Calculated properties

Crystal  Space group  System  Method  Remark  Result
monoclinic HfO₂  -  V_O–V_O center, charge -3, spin 1/2, on the O site with 4 Hf at a mean 2.20 Å and the O site with 4 Hf at a mean 2.20 Å, about Ci symmetry, nucleus: O with 4 Hf at 2.12 to 2.28 Å, 2.28 Å from the atom with the most spin, mean of 2 alike  HSE06 hybrid DFT  -  ¹⁷O isotropic hyperfine coupling constant -3.78 MHz; ¹⁷O dipolar hyperfine coupling T (A∥ = a_iso + 2T) -1.99 MHz; ¹⁷O CQ 0.52 MHz; ηQ 0.67; spin density integrated over the atom's Voronoi cell 0.028 electrons; p contribution to the site's PAW-sphere spin magnetisation 0.005 electrons
low-density amorphous structure of InGaZnO₄ at 4.75 grams per cubic centimetre  -  O atom (of a hydroxyl; neighbours In at 2.13 Å (which has 5 O), In at 2.14 Å (6 O); H at 0.965 Å; 0.96 Å from the defect) at interstitial H (charge +1; as a hydroxyl; nearest metals In at 2.6 Å, In at 2.7 Å, Zn at 3.0 Å, Zn at 3.6 Å and Zn at 3.8 Å)  r2SCAN meta-GGA  such values missed their lab check; a learned potential made the glass  NQCC C_Q for ¹⁷O -6.87 MHz; asymmetry parameter η of the electric field gradient tensor 0.85
alpha-Al₂O₃  -  Mo_Al defect, lowest-energy configuration for each charge state  HSE06 hybrid DFT  the supercell may bias an open shell's anisotropy; not checked against measurements  formation energy change ΔE_form of the defect in charge state 0 for a -1.5% hydrostatic change in cell volume 223 meV; formation energy change ΔE_form of the defect in charge state 0 for a +1.5% hydrostatic change in cell volume -215 meV; formation energy at -2% (001) biaxial strain relative to the unstrained crystal, q = 0 485 meV; formation energy at +2% (001) biaxial strain relative to the unstrained crystal, q = 0 -477 meV; ΔEf (q = 0) at -1% strain under uniaxial stress along [100] 84 meV; ΔEf (q = 0) at +1% strain under uniaxial stress along [100] -85 meV
CsCl-type LiAg  Pm-3m  -  RPBE  not checked against measurements  total Fermi surface area, summed over both spins 28.8 Å⁻²; vF (Fermi-surface average) 11.1 ×10⁵ m/s; g(EF), electronic density of states per atom at the Fermi level 0.290 states/(eV atom)
reaction cyclo[C(CH2CH3)(SiH2)CHCHCHCH]* → (EtCp)* + SiH2* on Ni/Si-terminated NiSi(010) (axes b < a < c)  -  -  rev-vdW-DF2  not checked against measurements  reaction energy at infinite separation of the adsorbed species -0.44 eV
o-Hf₀.₅Zr₀.₅O₂ (Pca2₁, polar)  -  (001)-oriented film, ε = +1% (biaxial), one Hf₁₆Zr₁₆O₆₄ special quasirandom structure, monodomain, x1 along the long cell axis, x3 along P referenced to fluorite  GGA-PBEsol  not checked against measurements  e33 -1.75 C m⁻²; e31 -2.08 C m⁻²; e32 -1.69 C m⁻²; e15 -0.38 C m⁻²; e24 0.65 C m⁻²
ZrCl₄ on Ir(111) bearing a (2×2) quarter layer of O at fcc sites  -  molecular adsorbate, areal density 0.98 nm⁻²  r2SCAN+rVV10  not checked against measurements  electronic adsorption energy ΔE_ads, exothermic negative -2.55 eV
Al₂Cu  I4/mcm  V_Cu–Cl complex, Cl surrounded by 4 Al and 2 Cu, one Al transferred from the Al to the Cu sublattice, including the cost of creating the vacancy, relative to Cl in gas-phase Cl₂ and pure elemental Cu  RPBE on rescaled r2SCAN geometries  not checked against measurements  solution energy E_sol excluding zero-point energy 1.69 eV; energy of solution corrected for zero-point vibrations using r2SCAN frequencies 1.71 eV
the gas-phase dissociative electron attachment e⁻ + SiMe3(OiPr) → SiMe3⁻ + OiPr  -  -  r2SCAN-D4//ωB97X-D3(BJ)  not checked against measurements  thermochemical onset at 0 K 4.10 eV
bare Ru(0001)  -  ordered monolayer of the alcohol C12H26O (R-OH → RO* + ½ H2, R = dodecyl)  rev-vdW-DF2  not checked against measurements; a small difference, which magnifies errors  differential reaction energy per molecule from 3.97 to 4.54 molecules/nm² (negative = favorable) -1.6 eV; differential reaction energy per molecule from 4.54 to 5.29 molecules/nm² (negative = favorable) -1.2 eV
freestanding (001)-oriented monoclinic Hf₀.₅Zr₀.₅O₂ (P21/c) thin film with a thickness of 2 cation layers  -  alternating Hf/Zr layers, 2 substitution(s) of 2 F for one O per 27 Å² cell on each side  r2SCAN+rVV10  not checked against measurements; the k-mesh can miss a band edge  electron affinity from the bulk band edge for the surface with the higher vacuum level 5.48 eV; χ (bulk CBM, lower-E_vac side) 5.37 eV
a-SiO₂ slab with 4.1 surface OH per nm²  -  C6H6 adsorbed, A = 1.45 nm², P = 10 Pa  transition-state theory on r2SCAN+rVV10  not checked against measurements; one patch of a glass that a learned potential made; the slab has a lower form  log10 θ_mol,eq (fractional, non-reactive) at 250 °C -5.4